Computed values

formula & case & theory & average dynamical charge of Gd, Born (transverse) [e] & average dynamical charge of Hf, Born (transverse) [e] & average dynamical charge of O, Born (transverse) [e] \\
\hline
polar orthorhombic HfO₂ (space group 29) with cation-site Gd at 12.5% and compensating O vacancies on 3.12% of the O sublattice & (111)-oriented film at 0% biaxial strain, single Hf₂₈Gd₄O₆₂ special quasirandom structure & r2SCAN+rVV10 & 4.00 & 5.14 & -2.58 \\